Simulation summary

crystal	symmetry	system	functional	remark	result	experiment
Cs2NaInCl4	P2/m	-	rSCAN	-	mh* (harmonic average over directions) 1.310 m_e	-
Fe3Ga	Immm, No. 71	+2% [010] uniaxial strain, lateral dimensions fixed	DFT (LDA)	-	density of electronic states g(E) within roughly 0.2 eV on either side of the Fermi level 1.158 states/eV per atom; average Fermi velocity 1.946 10⁵ m/s; spin polarisation in the vicinity of the Fermi level -8.38 %; maximum site-projected spin moment 1.854 μB; strain-induced change in total energy 3.387 meV atom⁻¹; uniaxial stress (tension positive) 5.398 GPa	unstrained Fe3Ga (Fm-3m): ordered moment = 1.5 μB (for Fe, 298 K, site A)
Al4P3As	P-4m2, No. 115	+1.6% [100] uniaxial strain, lateral dimensions fixed	MN12-SX	-	calculated VBM–CBM gap 2.13 eV	-
RbCsTl2BrCl3	Pm	-	DFT-PBEsol	-	mean atomic volume 35.9 Å³ per atom	-
Sc4Ag4Al3In	Imm2, No. 44	-	PET-OMat-S (machine-learned potential)	-	formation enthalpy -0.37 eV atom⁻¹	-
InGaAl2P2Sb2	P2, No. 3	-	MS2	-	mean atomic volume 25.7 Å³ per atom	-
NaGaS2	I-42d, No. 122	-	DFT-PBEsol	-	static dielectric constant 8.6	-
HfW2C3	P-3m1	-	AM05	-	formation enthalpy -0.24 eV atom⁻¹	-
W2Co	Cmmm, No. 65	-	DFT-HSE06	-	formation enthalpy 0.55 eV atom⁻¹	-
Y4P3Sb	Cmmm, No. 65	-	DFT-r2SCAN	-	lowest zone-center optical phonon frequency (negative if imaginary) 96.53 cm-1	-
CuAgHgSnSe2Te2	C2, No. 5	-	PET-OMat-S (machine-learned potential)	-	bulk elastic modulus 43 GPa	-
PtCoNi2Si2	P4mm, No. 99	-	DFT-HSE06	-	single-crystal elastic constant C44 77.33 GPa; polycrystalline Poisson's ratio ν (Hill average) 0.352; polycrystalline P-wave velocity 5.723 km s⁻¹; vt (polycrystal) 2.738 km s⁻¹; θD^el 403.5 K	-
BeAg2SnS4	I-42m, No. 121	-	DFT (LDA)	without LO-TO splitting	highest Γ-point phonon frequency 571 cm-1	-
BaZnGa	P-6m2, No. 187	-	DFT-HSE06	-	bulk elastic modulus 32 GPa	-
SrPb5Te6	C2/m, No. 12	(010) biaxial strain, ε = +1.5%	DFT-r2SCAN	-	mean clamped-ion dielectric constant 16.25; direction-averaged n(0) 4.031	-
TiRuAgPt	Pmmm, No. 47	-	DFT-PBEsol	-	formation enthalpy -0.31 eV atom⁻¹	-
cubic MnZrF6	-	(001) biaxial strain, ε = -1%	optB88-vdW+SOC	-	magnetization M 0.62 μ_B/atom	-
Ba2CdF6	Immm, No. 71	-	MS0	-	calculated VBM–CBM gap 5.27 eV	-
Zn4S3Te	P3m1	-	Stillinger-Weber (force field)	-	bulk elastic modulus 107 GPa	-
CuAs3O8	C2/m, No. 12	-	DFT-r2SCAN	-	lowest zone-center optical phonon frequency (negative if imaginary) 36.86 cm-1	-
Ag3Si2	R-3m, No. 166	using the Cu3Si2 cell parameters	r2SCAN+SOC	-	density of electronic states g(E) within roughly 0.2 eV on either side of the Fermi level 0.229 states/eV per atom	-
NiCu2	P-3m1	+2.25% uniaxial strain along [11-20]	CHGNet 0.3.0 (machine-learned potential)	-	lowest zone-center optical phonon frequency (negative if imaginary) 69.71 cm-1	-
Ba2SiGeO6	Fm-3m, No. 225	-	MS0	-	effective mass of electrons 0.10 m_e	-
PdAg	Pm-3m, No. 221	-	DFT-r2SCAN	-	ρ_calc 10.99 g/cm3; mean NN distance 2.760 angstrom; a-axis length 3.188 angstrom; average Ag-site bond length (8 nearest neighbors) 2.760 angstrom	-